Calculated properties

Formula  Symmetry  Case  Functional  Remark  Result
TiP-type zirconium monophosphide  -  Cu in dilute solid solution  DFT (r2SCAN)  it replaces Zr  solution energy at the solubility limit 0.87 eV; volume difference relative to the pure host 1.4 Å³ per solute atom
4H-silicon carbide  P6₃mc  phosphorus incorporated on the silicon sublattice neighboring boron incorporated on the silicon sublattice  hybrid DFT (HSE06)  -  association energy ((B_Si-P_Si) (q = 0) formed from B_Si (q = -1) + P_Si (q = +1), isolated defects minus complex) 0.50 eV
cubic Mg₃S₄Zn  P4̄3m  sulfur on the zinc site  r2SCAN with HSE06 band edges  -  no. of unpaired electrons for defect charge +2 0.00; no. of unpaired electrons for defect charge +1 1; no. of unpaired electrons for defect charge 0 0.00; no. of unpaired electrons for defect charge -1 1; no. of unpaired electrons for defect charge -2 0.00
orthorhombic CsCuS₄(010)  P2₁2₁2₁  S-terminated, with CuS beneath  r2SCAN+rVV10  -  surface formation energy 0.35 J/m²